Relaxed structures from a DFT study of these cases:
- an N vacancy with added 2 F near the interface of SiO2 on the polar faces of Al0.25Ga0.75N
- an N vacancy near the interface of SiO2 on the polar faces of Al0.25Ga0.75N

They can include metastable forms and reference structures, such as a clean host or a free molecule. Learned potentials proposed many of the starting structures, and made any amorphous part.

A periodic cell (Al20F2Ga59H6N74O73Si33, net moment 1 μB), relaxed in r2SCAN:
267
Lattice="11.4786 0 0 -0.4415 11.4701 0 0.8757 -0.6175 24.9292" pbc="T T T"
N 2.257 8.829 0.427
N 8.449 7.168 0.49
N 4.576 11.045 0.562
N 9.355 4.146 0.658
N 6.201 4.884 0.723
N 3.253 5.707 0.688
N 0.114 6.436 0.668
N 5.381 7.918 0.66
N 1.825 0.399 0.847
N 7.177 1.889 0.845
N 0.987 3.382 0.816
N 10.706 9.546 0.818
N 7.733 10.309 0.821
N 10.326 1.124 0.908
N 4.085 2.686 0.938
Ga 7.986 5.394 1.238
Ga 1.875 7.016 1.234
Ga 10.247 7.697 1.212
Ga 4.05 9.282 1.191
Ga 6.743 0.071 1.325
Ga 3.693 0.834 1.276
Ga 11.108 4.688 1.303
Ga 7.171 8.501 1.29
Al 1.001 10.05 1.254
Al 0.545 1.646 1.433
Ga 8.964 2.381 1.378
Ga 2.736 3.966 1.394
Al 4.975 6.161 1.35
Al 9.438 10.842 1.402
Ga 5.865 3.158 1.472
N 11.119 4.675 3.249
N 7.982 5.433 3.223
N 1.923 6.993 3.223
N 10.222 7.703 3.187
N 7.106 8.466 3.235
N 4.057 9.207 3.195
N 1.048 9.964 3.171
N 6.722 0.073 3.279
N 3.675 0.835 3.256
N 0.575 1.632 3.294
N 8.921 2.393 3.321
N 2.755 3.983 3.327
N 4.956 6.201 3.252
N 9.393 10.778 3.277
N 5.859 3.193 3.383
Ga 1.894 0.309 3.84
Ga 0.113 6.464 3.842
Al 5.372 7.967 3.84
Al 2.329 8.74 3.846
Ga 10.729 9.482 3.831
Ga 10.27 1.109 3.891
Ga 7.157 1.864 3.935
Ga 4.069 2.641 3.904
Ga 0.98 3.425 3.916
Ga 9.343 4.197 3.895
Al 6.266 4.959 3.9
Al 3.212 5.729 3.881
Ga 8.462 7.205 3.869
Ga 7.611 10.253 3.88
Ga 4.52 11.001 3.886
N 1.874 0.314 5.787
N 10.255 1.093 5.824
N 4.059 2.631 5.841
N 0.94 3.428 5.845
N 9.39 4.201 5.841
N 6.266 4.949 5.797
N 3.179 5.728 5.784
N 0.129 6.429 5.812
N 8.459 7.225 5.823
N 5.356 8 5.752
N 2.348 8.712 5.769
N 10.715 9.485 5.779
N 7.565 10.279 5.836
N 7.135 1.827 5.872
N 4.542 10.983 5.868
Al 6.727 0.071 6.422
Ga 3.63 0.834 6.415
Ga 0.552 1.607 6.424
Ga 8.928 2.388 6.417
Ga 2.728 3.929 6.436
Al 11.13 4.68 6.427
Al 1.87 6.956 6.386
Ga 10.244 7.71 6.426
Al 4.076 9.215 6.41
Ga 0.999 9.998 6.416
Ga 9.371 10.759 6.399
Ga 5.83 3.166 6.471
Ga 8.022 5.441 6.492
Ga 4.952 6.222 6.488
Ga 7.11 8.479 6.477
N 6.722 0.089 8.326
N 8.923 2.377 8.335
N 11.13 4.649 8.31
N 1.876 6.929 8.273
N 4.109 9.201 8.345
N 9.359 10.745 8.333
N 3.608 0.855 8.382
N 0.579 1.554 8.362
N 5.792 3.194 8.434
N 2.761 3.859 8.369
N 7.972 5.415 8.444
N 10.205 7.724 8.371
N 0.998 10.049 8.378
N 4.999 6.221 8.479
N 7.049 8.45 8.452
Ga 4.506 11.026 8.777
Ga 10.241 1.078 8.919
Ga 0.083 6.444 8.933
Ga 2.31 8.707 8.917
Al 1.884 0.338 8.97
Ga 7.159 1.898 8.972
Al 4.053 2.62 8.979
Ga 0.972 3.364 9.001
Ga 9.366 4.157 8.996
Ga 3.203 5.643 9.003
Ga 10.684 9.497 8.993
Ga 7.594 10.242 8.964
Al 6.261 4.925 9.117
Ga 8.441 7.208 9.087
Al 5.333 7.975 9.17
N 10.204 1.089 10.824
N 4.038 2.619 10.826
N 11.561 6.448 10.842
N 2.221 8.627 10.827
F 4.657 11.117 10.773
N 1.853 0.335 10.87
N 7.229 1.909 10.916
N 0.925 3.265 10.948
N 9.379 4.097 10.914
N 3.15 5.628 10.932
N 7.613 10.243 10.887
N 8.44 7.221 11.028
N 10.692 9.526 10.983
N 6.291 4.887 11.077
N 5.22 8 11.181
Ga 1.029 10.012 11.325
Al 1.79 6.838 11.376
Ga 6.906 0.164 11.513
Al 0.456 1.496 11.477
Al 8.984 2.373 11.521
Ga 11.146 4.645 11.503
Ga 9.366 10.801 11.499
Ga 5.784 3.058 11.576
Ga 2.689 3.851 11.626
Ga 8.124 5.394 11.688
Ga 10.249 7.698 11.703
Ga 7.109 8.494 11.702
Ga 4.919 6.08 11.798
Ga 3.488 1.063 11.851
Al 3.615 8.653 12.053
F 2.593 7.227 12.883
O 11.645 0.905 13.092
O 6.753 -0.216 13.228
O 5.38 2.207 13.155
O 9.27 2.155 13.22
H 2.726 3.76 13.157
O 11.442 5.161 13.223
H 10.469 7.866 13.209
O 2.898 9.688 13.27
O 8.769 5.349 13.382
O 7.503 8.884 13.452
O 5.045 6.121 13.635
O 8.985 11.075 13.672
Si 10.265 1.099 13.918
Si 7.428 10.386 14.009
Si 10.163 5.295 14.191
Si 5.421 2.493 14.739
O 6.552 3.658 14.905
Si 3.164 9.421 14.879
O 3.808 7.962 15.049
Si 4.347 6.434 15.065
O 3.912 2.894 15.181
O 10.262 4.038 15.204
O 10.228 6.594 15.202
O 4.245 10.551 15.181
O 3.091 5.399 15.287
O 10.709 1.503 15.42
O 6.935 10.537 15.539
O 1.293 3.303 15.631
O 5.909 1.282 15.697
Si 2.808 3.885 15.823
O 1.877 9.522 15.86
Si 5.926 -0.303 15.982
Si 11.205 2.984 15.956
O 7.97 5.605 16.051
Si 7.335 4.105 16.236
O 5.323 6.423 16.393
Si 9.132 6.722 16.372
O 8.738 8.305 16.573
O 8.351 2.979 16.796
O 10.943 9.777 16.759
Si 0.998 9.453 17.223
O 3.072 3.899 17.4
O 6.203 4.21 17.403
Si 9.5 9.451 17.447
O 10.837 3.056 17.546
O 5.197 10.755 17.502
Si 5.795 5.726 17.797
O 9.682 6.287 17.836
O 8.57 10.755 17.754
O 1.073 8.003 17.988
Si 9.305 2.969 18.117
O 1.532 10.594 18.269
O 7.109 6.3 18.61
Si 3.241 4.696 18.773
O 4.538 5.677 18.803
O 9.912 8.942 18.935
O 9.137 1.613 18.964
O 1.953 5.643 18.994
Si 8.636 5.812 18.987
Si 5.529 -0.318 19.055
Si 8.577 0.112 19.11
O 8.841 4.201 19.08
O 4.554 0.974 19.196
Si 1.472 7.145 19.326
O 7.014 0.16 19.436
Si 1.771 -0.3 19.783
O 3.45 3.511 19.837
O 4.585 9.812 19.851
O 2.128 1.268 19.956
O 2.699 7.936 20.017
Si 3.61 1.935 20.115
O 11.291 10.887 20.224
Si 10.054 9.862 20.27
O 9.06 6.501 20.379
O 11.718 6.907 20.374
O 8.768 10.815 20.396
Si 3.372 9.21 20.749
O 2.276 10.398 20.843
Si 10.325 7.147 21.147
O 10.192 8.74 21.403
O 4.303 1.953 21.571
O 5.753 -0.235 22.083
O 3.673 8.724 22.281
Si 5.215 1.171 22.619
O 10.191 6.477 22.657
O 6.16 8.626 23.128
O 5.332 4.187 23.203
O 1.569 7.295 23.193
O 8.76 4.107 23.345
O 11.477 4.226 23.265
O 2.728 4.696 23.308
O 6.418 1.933 23.402
O 10.144 1.899 23.359
O 7.396 6.247 23.377
O 8.163 -0.568 23.549
O 1.511 0.873 23.47
O 4.663 6.604 23.506
O 8.72 8.322 23.539
Si 2.68 8.384 23.536
Ga 5.979 10.358 23.504
Ga 1.157 5.563 23.639
O 10.299 10.348 23.617
O 4.095 0.627 23.744
Ga 6.999 3.723 23.708
Si 8.951 6.74 23.68
O 1.939 9.848 23.659
Si 10.178 3.446 23.768
Si 4.178 5.071 23.811
Si 6.136 7.224 23.808
Ga 11.244 0.591 23.856
Si 2.67 -0.07 24.015
Si 8.824 9.849 23.979
H 8.01 1.244 24.749
H 1.89 2.751 24.72
H 11.529 9.019 24.725
H 5.064 2.119 24.855

A periodic cell (Al20F2Ga59H6N74O73Si33, charge +1), relaxed in r2SCAN:
267
Lattice="11.4786 0 0 -0.4415 11.4701 0 0.8757 -0.6175 24.9292" pbc="T T T"
N 2.317 8.927 0.443
N 8.51 7.267 0.538
N 4.653 11.162 0.583
N 9.426 4.248 0.694
N 6.262 4.987 0.739
N 3.318 5.81 0.73
N 0.177 6.532 0.72
N 5.447 8.032 0.698
N 1.067 3.492 0.849
N 10.787 9.659 0.847
N 1.919 0.513 0.86
N 10.409 1.221 0.932
N 7.253 2.003 0.862
N 4.166 2.791 0.934
N 7.819 10.428 0.855
Ga 10.323 7.807 1.243
Ga 4.12 9.399 1.203
Ga 6.822 0.185 1.341
Ga 3.783 0.948 1.304
Ga 11.18 4.787 1.343
Ga 8.05 5.489 1.266
Ga 1.943 7.122 1.263
Ga 7.245 8.618 1.318
Al 1.086 10.163 1.276
Al 0.629 1.756 1.45
Ga 9.047 2.484 1.401
Ga 2.82 4.069 1.425
Al 5.048 6.268 1.376
Al 9.524 10.95 1.44
Ga 5.938 3.271 1.493
N 10.325 7.829 3.226
N 4.161 9.339 3.225
N 1.151 10.094 3.195
N 6.826 0.203 3.304
N 3.779 0.973 3.291
N 0.678 1.764 3.322
N 11.219 4.797 3.293
N 8.079 5.554 3.261
N 5.055 6.326 3.285
N 2.023 7.12 3.256
N 7.211 8.594 3.265
N 9.502 10.905 3.315
N 9.022 2.52 3.352
N 5.951 3.319 3.411
N 2.858 4.11 3.363
Ga 1.999 0.44 3.855
Ga 10.374 1.24 3.917
Ga 4.168 2.778 3.948
Ga 9.447 4.325 3.93
Al 6.365 5.085 3.93
Al 3.313 5.86 3.912
Ga 0.219 6.589 3.87
Ga 8.565 7.33 3.896
Al 5.481 8.094 3.859
Al 2.435 8.868 3.863
Ga 10.836 9.608 3.862
Ga 7.718 10.382 3.897
Ga 4.627 11.135 3.905
Ga 7.257 1.996 3.955
Ga 1.086 3.559 3.953
N 2.003 0.464 5.807
N 6.383 5.085 5.839
N 3.301 5.879 5.83
N 0.266 6.571 5.847
N 5.501 8.136 5.778
N 2.477 8.856 5.787
N 10.848 9.627 5.817
N 10.381 1.248 5.859
N 7.252 1.979 5.899
N 4.17 2.794 5.904
N 1.071 3.591 5.898
N 9.518 4.35 5.888
N 8.59 7.363 5.858
N 7.705 10.428 5.856
N 4.675 11.137 5.904
Al 6.877 0.219 6.436
Ga 3.753 0.988 6.436
Ga 0.688 1.763 6.427
Ga 9.041 2.539 6.441
Al 1.996 7.113 6.421
Ga 10.384 7.841 6.447
Al 4.213 9.353 6.402
Ga 1.142 10.146 6.429
Ga 9.507 10.909 6.424
Ga 5.953 3.308 6.514
Ga 2.849 4.102 6.507
Al 11.257 4.843 6.48
Ga 8.14 5.582 6.523
Ga 5.077 6.368 6.515
Ga 7.26 8.637 6.499
N 6.9 0.24 8.344
N 2.023 7.122 8.324
N 4.288 9.341 8.315
N 3.761 1.02 8.424
N 0.75 1.739 8.363
N 9.032 2.538 8.366
N 11.271 4.837 8.388
N 10.381 7.852 8.391
N 1.179 10.215 8.394
N 9.537 10.922 8.368
N 5.919 3.338 8.499
N 2.894 4.079 8.495
N 8.092 5.56 8.484
N 5.136 6.383 8.529
N 7.254 8.635 8.484
Ga 4.675 11.173 8.696
Ga 10.411 1.284 8.891
Ga 2.507 8.886 8.942
Al 2.028 0.511 8.995
Ga 7.279 2.025 9.027
Al 4.183 2.781 9.015
Ga 1.077 3.524 9.034
Ga 9.494 4.309 9.026
Ga 10.863 9.629 8.955
Ga 7.78 10.434 9.046
Ga 3.333 5.913 9.098
Ga 0.27 6.634 9.057
Ga 8.622 7.346 9.089
Al 5.543 8.143 9.14
Al 6.379 5.075 9.166
F 4.903 10.957 10.643
N 10.422 1.375 10.774
N 1.971 0.519 10.889
N 4.093 2.827 10.895
N 2.611 8.935 10.88
N 10.946 9.618 10.912
N 7.316 2.049 10.997
N 9.532 4.242 10.95
N 0.364 6.692 10.99
N 8.659 7.318 11.02
N 7.959 10.459 11
N 1.06 3.453 11.059
N 6.358 5.037 11.143
N 3.273 5.97 11.15
N 5.502 8.236 11.112
Ga 2.8 4.153 11.324
Ga 1.237 10.171 11.25
Ga 9.768 11.021 11.377
Al 9.113 2.506 11.522
Ga 11.288 4.886 11.537
Al 0.612 1.611 11.614
Ga 5.858 3.167 11.625
Ga 7.386 8.644 11.648
Al 4.236 9.58 11.616
Ga 8.22 5.52 11.674
Al 2.02 7.314 11.748
Ga 10.43 7.868 11.757
Ga 7.4 0.384 11.895
Ga 5.089 6.398 11.873
Ga 3.416 1.377 12.056
F 3.466 10.914 12.543
O 11.211 0.351 12.949
O 5.121 1.928 13.045
O 8.93 1.594 13.085
H 2.257 1.892 13.055
O 6.192 10.804 13.129
O 11.363 5.163 13.315
O 2.141 8.105 13.336
H 10.459 8.05 13.278
O 8.642 5.097 13.38
O 7.545 8.578 13.456
O 4.989 6.346 13.703
Si 9.957 0.666 14.007
Si 10.03 5.114 14.205
Si 7.208 9.973 14.156
O 8.617 10.824 14.331
Si 5.142 1.96 14.698
O 3.837 9.636 14.738
O 3.227 4.747 14.772
Si 2.632 8.522 14.835
O 6.278 3.096 14.97
O 10.122 3.751 15.075
Si 4.218 6.042 15.088
O 3.649 2.279 15.226
O 5.469 0.538 15.347
O 10.641 1.275 15.315
O 9.993 6.345 15.262
O 1.139 3.053 15.545
O 6.355 9.815 15.514
O 3.212 7.215 15.553
Si 2.692 3.502 15.681
Si 4.868 10.437 15.719
O 1.516 9.151 15.809
Si 11.058 2.744 15.892
O 7.737 5.188 16.003
Si 7.106 3.693 16.238
O 5.171 5.914 16.413
Si 8.83 6.371 16.37
O 8.364 7.929 16.538
O 10.63 9.381 16.643
O 8.211 2.62 16.703
O 2.957 3.881 17.194
Si 0.672 9.159 17.185
O 4.38 10.288 17.244
Si 9.185 9.102 17.318
O 10.669 2.771 17.475
O 6.046 3.773 17.467
O 8.303 10.45 17.501
O 9.438 5.957 17.812
Si 5.616 5.29 17.865
O 0.841 7.775 18.035
Si 9.135 2.63 18.05
O 1.139 10.385 18.17
Si 2.986 4.437 18.695
O 6.925 5.892 18.657
Si 4.637 10.871 18.741
Si 8.218 -0.217 18.829
O 8.888 1.251 18.827
O 9.578 8.651 18.826
O 6.624 -0.171 18.853
O 4.222 0.762 18.943
O 4.362 5.284 18.875
O 1.705 5.383 18.915
O 8.688 3.837 19.045
Si 8.474 5.451 19.012
Si 1.308 6.894 19.321
O 2.983 3.145 19.631
Si 0.956 10.835 19.737
O 4.221 9.694 19.781
Si 3.369 1.636 20.018
O 2.644 7.54 19.97
O 1.94 0.846 20.095
Si 9.659 9.629 20.124
O 10.863 10.706 20.084
O 8.29 10.478 20.164
O 8.965 6.133 20.387
O 11.586 6.749 20.415
Si 3.103 8.926 20.667
O 1.764 9.835 20.715
Si 10.154 6.961 21.115
O 4.285 1.826 21.343
O 9.854 8.544 21.282
O 5.78 -0.222 22.051
O 3.577 8.619 22.193
Si 5.236 1.216 22.496
O 10.123 6.458 22.679
O 6.448 2.015 23.233
O 5.338 4.238 23.248
O 6.146 8.724 23.163
O 11.52 4.309 23.293
O 2.76 4.824 23.349
O 1.487 7.423 23.306
O 10.203 1.972 23.41
O 8.789 4.146 23.386
O 7.418 6.331 23.424
O 1.571 0.97 23.502
Si 2.682 8.453 23.548
Ga 6.044 10.47 23.502
O 8.233 -0.481 23.566
O 4.715 6.683 23.551
O 8.746 8.404 23.615
O 2.071 9.971 23.646
O 10.367 10.414 23.598
O 4.149 0.781 23.697
Ga 7.023 3.772 23.694
Ga 1.177 5.658 23.686
Si 8.965 6.821 23.741
Si 10.224 3.524 23.802
Si 6.173 7.325 23.847
Ga 11.31 0.659 23.872
Si 4.217 5.163 23.856
Si 2.756 0.05 24.027
Si 8.894 9.941 24.007
H 8.11 1.355 24.765
H 5.113 2.209 24.846
H 1.967 2.872 24.752
H 11.602 9.121 24.754

A periodic cell (Al20F2Ga59H6N74O73Si33, charge -1), relaxed in r2SCAN:
267
Lattice="11.4786 0 0 -0.4415 11.4701 0 0.8757 -0.6175 24.9292" pbc="T T T"
N 2.256 8.834 0.415
N 8.453 7.174 0.477
N 9.356 4.149 0.65
N 4.579 11.048 0.557
N 6.203 4.884 0.712
N 3.254 5.708 0.675
N 0.112 6.438 0.659
N 5.384 7.92 0.65
N 1.825 0.403 0.841
N 7.18 1.893 0.841
N 0.987 3.384 0.812
N 10.706 9.552 0.81
N 7.738 10.314 0.81
N 10.328 1.128 0.903
N 4.086 2.688 0.929
Ga 7.989 5.399 1.234
Ga 1.874 7.018 1.226
Ga 10.249 7.703 1.211
Ga 4.051 9.284 1.185
Ga 6.746 0.073 1.325
Ga 3.694 0.836 1.277
Ga 11.108 4.691 1.304
Al 4.976 6.161 1.34
Ga 7.176 8.506 1.283
Al 1 10.055 1.252
Al 0.546 1.649 1.437
Ga 8.967 2.385 1.381
Ga 2.737 3.968 1.391
Al 9.44 10.847 1.405
Ga 5.865 3.161 1.469
N 11.117 4.675 3.245
N 7.984 5.437 3.215
N 4.956 6.199 3.235
N 1.919 6.993 3.206
N 10.223 7.71 3.183
N 7.11 8.471 3.223
N 4.054 9.208 3.185
N 1.043 9.97 3.162
N 6.722 0.076 3.273
N 3.673 0.84 3.253
N 0.574 1.634 3.295
N 8.923 2.395 3.319
N 2.753 3.985 3.32
N 9.393 10.784 3.276
N 5.859 3.195 3.377
Ga 1.893 0.312 3.848
Ga 0.109 6.465 3.845
Al 5.377 7.965 3.826
Al 2.318 8.74 3.834
Ga 10.726 9.489 3.844
Ga 10.271 1.112 3.908
Ga 7.159 1.866 3.939
Ga 4.069 2.647 3.91
Ga 0.979 3.426 3.925
Ga 9.342 4.198 3.904
Al 6.267 4.962 3.899
Al 3.21 5.732 3.873
Ga 8.463 7.21 3.872
Ga 7.611 10.259 3.885
Ga 4.519 11.004 3.885
N 5.365 7.99 5.724
N 2.324 8.708 5.743
N 1.874 0.318 5.789
N 10.257 1.096 5.837
N 4.059 2.641 5.843
N 9.385 4.201 5.844
N 6.268 4.954 5.788
N 3.174 5.734 5.767
N 0.12 6.428 5.805
N 8.462 7.233 5.819
N 10.71 9.497 5.789
N 7.563 10.29 5.834
N 7.135 1.828 5.869
N 0.938 3.429 5.851
N 4.535 10.981 5.861
Al 6.722 0.077 6.43
Ga 3.627 0.846 6.421
Ga 8.925 2.387 6.443
Ga 2.726 3.946 6.449
Al 11.125 4.682 6.442
Al 1.86 6.951 6.385
Ga 10.245 7.717 6.441
Al 4.061 9.188 6.363
Ga 0.998 10.004 6.436
Ga 9.363 10.766 6.432
Ga 0.555 1.607 6.452
Ga 5.839 3.173 6.478
Ga 8.021 5.449 6.5
Ga 4.944 6.219 6.487
Ga 7.111 8.49 6.478
N 4.082 9.131 8.247
N 6.689 0.098 8.332
N 11.123 4.647 8.318
N 1.855 6.911 8.259
N 3.623 0.867 8.39
N 0.595 1.551 8.386
N 8.917 2.37 8.355
N 5.808 3.211 8.424
N 2.76 3.888 8.373
N 7.975 5.433 8.444
N 10.211 7.738 8.377
N 7.057 8.474 8.441
N 1.002 10.061 8.396
N 9.34 10.759 8.364
N 4.985 6.209 8.465
Ga 4.477 10.959 8.688
Ga 2.287 8.672 8.92
Al 1.91 0.346 9.023
Ga 10.251 1.088 8.964
Ga 7.149 1.904 9.03
Al 4.068 2.664 8.971
Ga 0.978 3.372 9.021
Ga 9.357 4.158 9.016
Ga 0.078 6.444 8.967
Ga 10.676 9.513 9.024
Ga 7.558 10.28 9.023
Al 6.261 4.944 9.123
Ga 3.181 5.671 9.068
Ga 8.445 7.229 9.097
Al 5.347 7.96 9.118
F 4.185 10.322 10.546
N 4.063 2.737 10.804
N 2.178 8.577 10.834
N 1.988 0.353 10.938
N 10.259 1.109 10.865
N 9.369 4.112 10.924
N 11.538 6.449 10.86
N 7.494 10.363 10.936
N 7.243 1.986 10.955
N 0.946 3.28 10.953
N 3.12 5.694 11.008
N 8.442 7.268 11.032
N 10.675 9.57 11.005
N 6.289 4.967 11.071
N 5.275 7.984 11.105
Ga 1.04 10.028 11.339
Al 0.549 1.505 11.52
Ga 11.142 4.643 11.498
Al 1.737 6.871 11.542
Ga 9.297 10.842 11.514
Ga 6.578 0.297 11.64
Ga 3.984 0.968 11.578
Al 9.001 2.379 11.559
Ga 5.811 3.163 11.583
Ga 2.701 3.867 11.665
Ga 8.121 5.431 11.689
Ga 10.253 7.718 11.714
Ga 7.111 8.566 11.678
Al 3.774 8.997 11.68
Ga 4.894 6.156 11.8
O 11.739 0.95 13.145
O 9.346 2.163 13.248
O 5.297 2.327 13.162
H 2.704 3.735 13.189
O 11.357 5.029 13.246
F 1.863 7.084 13.189
H 10.41 7.864 13.227
O 3.019 9.554 13.162
O 7 0.081 13.356
O 8.692 5.32 13.41
O 7.447 8.987 13.437
O 5.002 6.115 13.634
O 9.106 11.058 13.725
Si 10.34 1.104 13.94
Si 7.508 10.472 14.045
Si 10.097 5.241 14.203
Si 5.379 2.493 14.759
Si 3.206 9.353 14.782
O 6.512 3.648 14.965
Si 4.325 6.4 15.072
O 3.764 7.903 15.12
O 4.322 10.473 15.054
O 3.866 2.835 15.235
O 10.19 6.565 15.19
O 10.195 4.032 15.281
O 3.094 5.353 15.327
O 10.726 1.498 15.464
O 6.974 10.536 15.582
O 5.863 1.254 15.684
O 1.255 3.319 15.678
O 1.917 9.564 15.774
Si 5.927 -0.337 15.932
Si 2.783 3.855 15.856
Si 11.174 2.987 15.998
O 7.95 5.583 16.098
Si 7.312 4.083 16.284
O 5.329 6.385 16.391
Si 9.122 6.703 16.377
O 8.751 8.294 16.576
O 10.98 9.748 16.71
O 8.32 2.949 16.847
Si 1.05 9.449 17.143
O 3.057 3.86 17.436
Si 9.544 9.44 17.417
O 5.106 10.729 17.445
O 6.196 4.196 17.467
O 10.815 3.049 17.595
O 8.649 10.767 17.732
Si 5.785 5.723 17.81
O 9.676 6.278 17.846
O 1.128 8.002 17.931
Si 9.284 2.963 18.157
O 1.555 10.587 18.218
O 7.095 6.309 18.629
Si 3.237 4.69 18.783
O 4.52 5.687 18.81
O 9.955 8.934 18.909
Si 5.514 -0.337 18.997
O 9.117 1.609 19.01
O 1.944 5.635 18.991
Si 8.624 5.817 18.996
Si 8.592 0.09 19.082
O 8.823 4.205 19.113
O 4.584 0.985 19.183
O 7.02 0.092 19.347
Si 1.479 7.149 19.286
Si 1.78 -0.302 19.726
O 4.575 9.813 19.83
O 2.147 1.263 19.905
O 3.463 3.518 19.863
O 2.699 7.927 20.004
Si 3.624 1.934 20.096
Si 10.073 9.863 20.237
O 11.293 10.909 20.167
O 11.714 6.924 20.33
O 9.054 6.522 20.381
O 8.766 10.786 20.374
Si 3.363 9.208 20.726
O 2.26 10.39 20.807
Si 10.335 7.162 21.128
O 10.222 8.756 21.387
O 4.294 1.933 21.563
O 5.764 -0.239 22.074
O 3.667 8.732 22.263
Si 5.218 1.163 22.608
O 10.203 6.492 22.642
O 6.16 8.629 23.122
O 5.333 4.188 23.192
O 1.568 7.3 23.182
O 10.151 1.903 23.349
O 8.759 4.105 23.332
O 11.475 4.232 23.255
O 2.728 4.705 23.297
O 6.417 1.933 23.389
O 7.405 6.255 23.365
O 8.167 -0.562 23.542
O 1.517 0.881 23.464
O 4.67 6.604 23.494
O 8.728 8.333 23.522
Si 2.677 8.392 23.523
Ga 5.983 10.36 23.503
Ga 1.155 5.568 23.634
O 1.937 9.855 23.646
O 10.304 10.358 23.605
O 4.102 0.619 23.737
Ga 6.999 3.721 23.701
Si 8.961 6.751 23.666
Si 10.178 3.45 23.762
Si 4.179 5.073 23.801
Si 6.141 7.227 23.8
Ga 11.25 0.598 23.855
Si 2.672 -0.066 24.01
Si 8.83 9.858 23.97
H 8.016 1.247 24.745
H 1.888 2.749 24.716
H 11.526 9.026 24.718
H 5.064 2.119 24.846
